Computed values

- cubic CaAg6O8 (Pm-3): DFT-r2SCAN (remark: the crystal is unstable) decomposition energy per O2 released -0.19 eV per molecule
- Li24Zr15N28 (P3): r²SCANh calculated E_g (direct) 2.55 eV, calculated band gap with SOC 2.16 eV, crystallographic density D_x 4.53 g/cm3, energy relative to competing phases 32 meV atom⁻¹
- trigonal LuSbBr3 (P-3), Sn_Sb: r²SCAN+rVV10, against HSE06's band edges acceptor CTL w.r.t. VBM 0.45 eV, deepest defect level measured from the nearest band edge 0.45 eV
- rhombohedral Ga2Cr7Te16 (R-3m): r²SCAN+rVV10 calculated energy band gap 0.00 eV
- tetragonal CaCuSF (P4/nmm): DFT-HSE06 calculated E_g (direct) 2.90 eV
- hexagonal V3Ga2N2 (P-6m2), v_Ga (q = 0), Ga-rich: DFT-r2SCAN formation energy E_f 1.88 eV
- rhombohedral SnMo6Se8 (R-3): DFT-r2SCAN G-modulus 23 GPa, Young modulus 61 GPa
- monoclinic NbRh3Pd2 (C2/m), no spin: DFT-r2SCAN crystallographic density D_x 11.63 g/cm3, atomisation energy per atom 5.53 eV atom⁻¹, DOS at E_F 0.841 per eV per atom
- Ca3Cu2Ga9 (Immm): DFT-r2SCAN formation energy per atom -0.43 eV atom⁻¹
- Ba7Sc6Al2O19 (P63/mmc): DFT-r2SCAN formation energy per atom -3.44 eV atom⁻¹
- monoclinic SrLaCuTiO6 (P2/c): DFT-r2SCAN maximum atomic magnetic moment μ_max 0.68 μ_B, magnetisation μ_0M 0.00 T, magnitude of the spin polarisation P at the Fermi energy 0.00 %, magnetic energy difference ΔE = E_other − E_FM (lowest-energy other order) -50 meV per magnetic atom
- orthorhombic Li2MnFeO4 (Imma): r²SCAN+U cell volume per atom 9.2 Å^3/atom
- orthorhombic Ti4O (Pmmm): DFT-r2SCAN cell volume per atom 14.1 Å^3/atom
- chalcopyrite BeSnP2: DFT-r2SCAN cell volume per atom 19.9 Å^3/atom
- ThIr4Pt8 (I4/mmm): DFT-r2SCAN formation energy per atom -0.26 eV atom⁻¹
- tetragonal Hf3TeSe (P4/mmm): r²SCAN+rVV10 crystallographic density D_x 10.83 g/cm3, energy relative to competing phases 32 meV atom⁻¹, atomisation energy per atom 5.94 eV atom⁻¹, DOS at E_F 0.33 per eV per atom